r2SCAN+D4 gives Cd2ZnS3 (Imm2) (at 3 GPa) a V/N of 22 Å³/atom.

DFT-PBE predicts that CoPt₂Ni₂Si₄ (P3m1) has a unit cell dimension a of 3.941 Å, a c-axis lattice parameter of 9.623 Å, a calculated density of 8.709 g cm⁻³ and a mean distance to the closest neighbouring atom of 2.310 Å.